{"compound": "BaNiGe", "space_group": "Pnma, orthorhombic", "method": "DFT (r2SCAN)", "formation energy from the elements [eV/atom]": -0.5}
{"compound": "Ni3Ga4", "space_group": "Ia-3d", "method": "DFT (r2SCAN)", "formation energy from the elements [eV/atom]": -0.4}
{"compound": "KLa3P2Te2", "space_group": "R-3m, rhombohedral", "method": "r2SCAN+rVV10", "formation energy from the elements [eV/atom]": -1.7}
{"compound": "Tl3SeBr", "space_group": "Cmc21, orthorhombic", "method": "DFT (r2SCAN)", "formation energy from the elements [eV/atom]": -0.6}
{"compound": "Zr2ON2", "space_group": "Iba2", "method": "DFT (r2SCAN)", "formation energy from the elements [eV/atom]": -2.4}
{"compound": "Cs5C8", "space_group": "R-3m, rhombohedral", "method": "r2SCAN+rVV10", "formation energy from the elements [eV/atom]": 0.0}
{"compound": "ThSn(PO4)2", "space_group": "P-1, triclinic", "method": "DFT (r2SCAN)", "formation energy from the elements [eV/atom]": -2.7}
{"compound": "MgAl2Se4", "space_group": "I-4", "method": "r2SCAN+rVV10", "formation energy from the elements [eV/atom]": -1.2}
{"compound": "LiBi2Th4Te3", "space_group": "R-3m, rhombohedral", "method": "r2SCAN+rVV10", "formation energy from the elements [eV/atom]": -1.0}
{"compound": "Mg(BF4)2", "space_group": "R-3, rhombohedral", "method": "DFT (r2SCAN)", "formation energy from the elements [eV/atom]": -3.3}
{"compound": "Ru2GaGe", "space_group": "P4/mmm, tetragonal", "method": "DFT (r2SCAN)", "formation energy from the elements [eV/atom]": -0.3}
{"compound": "ThP2", "space_group": "Fm-3m, cubic", "method": "r2SCAN+rVV10", "formation energy from the elements [eV/atom]": -0.6}
{"compound": "KSr5TaO8", "space_group": "I4mm", "method": "DFT (r2SCAN)", "formation energy from the elements [eV/atom]": -2.9}
{"compound": "GaAlWO6", "space_group": "P42nm, tetragonal", "method": "r2SCAN+rVV10", "formation energy from the elements [eV/atom]": -2.6}
{"compound": "RhZnGa", "space_group": "Pnma, orthorhombic", "method": "DFT (r2SCAN)", "formation energy from the elements [eV/atom]": -0.5}
{"compound": "Pb2OS", "space_group": "P4/nmm, tetragonal", "method": "HSE06+D3", "formation energy from the elements [eV/atom]": -0.8}
{"compound": "rock-salt CrN", "space_group": "Fm-3m", "experimental value": "formation enthalpy = -123.5 kJ/mol, or -0.64 eV/atom (fcc, 298 K)", "method": "hybrid DFT (HSE06)", "formation energy from the elements [eV/atom]": -0.8}
{"compound": "SrOsO5", "space_group": "P21/c, monoclinic", "method": "r2SCAN+rVV10", "formation energy from the elements [eV/atom]": -1.7}
{"compound": "Ni2OsIr2", "space_group": "C2/m, monoclinic", "method": "DFT (r2SCAN)", "formation energy from the elements [eV/atom]": 0.0}
{"compound": "LuSi", "space_group": "Pnma, orthorhombic", "method": "DFT (PBE)", "formation energy from the elements [eV/atom]": -0.8}
{"compound": "LaNiSnH", "space_group": "Pnma, orthorhombic", "method": "r2SCAN+rVV10", "formation energy from the elements [eV/atom]": -0.7}
{"compound": "Ti3Ir9Pt6H2", "space_group": "C222", "system": "no spin", "method": "DFT (r2SCAN)", "formation energy from the elements [eV/atom]": -0.4}
{"compound": "LuBN2", "space_group": "R-3m, rhombohedral", "method": "r2SCAN+rVV10", "formation energy from the elements [eV/atom]": -1.6}
{"compound": "I-Cu2WS4", "method": "r2SCAN+rVV10", "formation energy from the elements [eV/atom]": -0.5}
{"compound": "RbCuH2", "space_group": "R-3m, rhombohedral", "method": "DFT (r2SCAN)", "formation energy from the elements [eV/atom]": 0.0}
{"compound": "GaRhCl6", "space_group": "P4332", "method": "DFT (r2SCAN)", "formation energy from the elements [eV/atom]": -1.1}
{"compound": "BeInGaTe4", "space_group": "I-4, tetragonal", "method": "r2SCAN+rVV10", "formation energy from the elements [eV/atom]": -0.4}
{"compound": "Cu3Mg2TaO6", "space_group": "C2/m, monoclinic", "method": "DFT (r2SCAN)", "formation energy from the elements [eV/atom]": -2.1}
{"compound": "Sr3PO4N", "space_group": "Fmm2, orthorhombic", "method": "DFT (r2SCAN)", "formation energy from the elements [eV/atom]": -2.7}
{"compound": "K2ZnSi2O6", "space_group": "C2221, orthorhombic", "method": "DFT-LDA", "formation energy from the elements [eV/atom]": -2.7}
{"compound": "Li3Mg2SbTe2", "space_group": "P63mc, hexagonal", "method": "DFT (r2SCAN)", "formation energy from the elements [eV/atom]": -1.0}
{"compound": "Pb2O(SeO4)", "space_group": "C2/m, monoclinic", "method": "DFT (r2SCAN)", "formation energy from the elements [eV/atom]": -1.1}